First-principles data

Crystal & Space group & System & Method & Remark & Result \\
\hline
Ru(cymene)(tmm) adsorbed on Ru(0001) precovered with 3.8 NH per nm² & - & 1.59 nm² cell, cymene: p-cymene, tmm: trimethylenemethane & rev-vdW-DF2 & - & q_Bader(ads) -0.19 e; change in work function due to adsorption -0.53 eV; highest adsorbate normal-mode frequency (harmonic approximation) 3120 cm⁻¹ \\
amorphous gallium-zinc oxide (1:1 Ga:Zn) & - & O atom (bonded to 1 Ga and 3 Zn; 3.68 Å from the defect) at an O vacancy (charge +2; the missing O was bonded to 2 Ga and 2 Zn; nearest metals Ga at 1.8 Å, Ga at 2.0 Å, Zn at 2.1 Å, Zn at 2.6 Å and Zn at 3.4 Å) & r²SCAN & not checked against measurements; a learned potential made the glass; without the cell's charged background, about 0.2 eV higher per unit of positive charge; with the core hole its sign may differ & O 1s binding energy shift in the initial-state approximation, relative to the O mean in the pristine film -0.23 eV; change in the atom's initial-state O 1s binding energy on introducing the defect -0.04 eV \\
decomposition of adsorbed CH3C(O)2CHC(C)O to adsorbed CH3C(O)2CHCO and adsorbed atomic carbon on the Rh(100) surface & - & - & r2SCAN+rVV10//rev-vdW-DF2 & not checked against measurements & reaction energy at infinite separation of the adsorbed species -1.29 eV \\
the gas-phase ligand exchange MoO2Br2 + Ga(CH3)3 → MoO2(CH3)Br + Ga(CH3)2Br & - & - & transition-state theory with Eckart tunneling on PW6B95-D3(BJ)//ωB97X-D3(BJ) & not checked against measurements; overstated, as the saddle lies below the reactants & log10 k_HPL at 100 °C (k in cm³/molecule/s) -15.6; log10 k_HPL at 200 °C (k in cm³/molecule/s) -15.5; log10 k_HPL at 300 °C (k in cm³/molecule/s) -15.5; log10 k_HPL at 400 °C (k in cm³/molecule/s) -15.4 \\
clean GaP(110) & - & reaction NH3(g) → NH2* + H* (dissociative adsorption; NH2 goes to the Ga atom and H to the P atom) at two bonded surface atoms (bare Ga and bare P), 1.25 nm² cell & transition-state theory on HSE06-D3(BJ)//r2SCAN+rVV10 & r2SCAN+rVV10 missed its lab check on barriers & log10 of the gas-surface reaction rate per available site (s⁻¹) at a reactant partial pressure of 1 Torr and 400 °C -1.6; log10 of the gas-surface reaction rate per available site (s⁻¹) at a reactant partial pressure of 1 Torr and 550 °C -0.8; log10 of the gas-surface reaction rate per available site (s⁻¹) at a reactant partial pressure of 1 Torr and 700 °C -0.2; base-10 log of the elementary-step rate constant, in s⁻¹, from the adsorbed initial state at 400 °C -1.2; base-10 log of the elementary-step rate constant, in s⁻¹, from the adsorbed initial state at 550 °C 1.4; base-10 log of the elementary-step rate constant, in s⁻¹, from the adsorbed initial state at 700 °C 3.2 \\
monoclinic As2Se3 & P21/c & W on As's site, on the 4e site with 3 Se neighbours at a mean 2.43 Å & HSE06 & - & W–Se nearest-neighbour bond length for charge +2 2.30 Å; Δr(W) from the lattice site, q = +2 0.84 Å; W–Se nearest-neighbour bond length for charge +1 2.34 Å; Δr(W) from the lattice site, q = +1 0.47 Å; W–Se nearest-neighbour bond length for charge 0 2.40 Å; Δr(W) from the lattice site, q = 0 0.90 Å \\
the gas-phase protolysis Ni(CH2CHCH2)Cp + H2O2 → Ni(OOH)Cp + CH3CHCH2 & - & - & ωB97M-V//ωB97X-D3(BJ) & - & Eckart transmission coefficient κ at 100 °C (highest TS, triplet pathway) 2.9; Eckart transmission coefficient κ at 200 °C (highest TS, triplet pathway) 1.9; Eckart transmission coefficient κ at 300 °C (highest TS, triplet pathway) 1.5; Eckart transmission coefficient κ at 400 °C (highest TS, triplet pathway) 1.4 \\
MoOCl4/Mo3Si(110) (Si termination, N(CH3)2 precoverage 3.0 nm⁻²) & - & periodic surface cell of 1.35 square nanometres & rev-vdW-DF2 & - & q_Bader(ads) -2.37 e; change in work function due to adsorption 1.24 eV; highest adsorbate normal-mode frequency (harmonic approximation) 572 cm⁻¹ \\
monoclinic ZrO2 & P21/c & Ta on Zr's site, charge 0, spin 1/2, about C1 symmetry, nucleus: O with 1 Ta at 2.01 Å and 2 Zr at 2.10 to 2.16 Å, 2.01 Å from the atom with the most spin & PBEsol on HSE06 geometries & - & ¹⁷O isotropic hyperfine coupling constant 3.52 MHz; ¹⁷O dipolar hyperfine coupling T (A∥ = a_iso + 2T) -1.94 MHz; ¹⁷O quadrupole coupling constant -1.37 MHz; site spin magnetisation (Voronoi-cell integration) 0.023 electrons \\
F-terminated amorphous SiO2 (4.1 F nm⁻²) & - & C atom (bonded to 2 H and 2 C) of intact adsorbed (3-aminopropyl)triethoxysilane, adsorbed at an areal density of 0.69/nm² & PBEsol ΔSCF on r2SCAN+rVV10 geometries & not checked against measurements; one small patch, and a learned potential made the glass; the surface is metastable, as it has a lower form & core-level C 1s binding-energy shift (relative to C bonded to 2 H and 2 C in gaseous APTES) 0.44 eV \\
GaAlSb2 & P-4m2 & Cu on Al's site, an ordered alloy & HSE06 & this method missed its lab check & maximum stable charge state 0.00 e; lower limit of the stable charge states -2 e \\
Ta at the Cu(111)/α-quartz SiO2(0001) coincidence interface with O-terminated SiO2 & - & Γ = 1/0.66 atoms/nm², 4:1 interface supercell, twisted by 0°, SiO2 lattice strained 2.8% and 2.8% & RPBE & not checked against measurements; an idealized interface, with no sites tried inside the SiO2; may depend strongly on the coverage & E_seg,min (from a bulk Cu substitutional site, negative if bound) -2.68 eV \\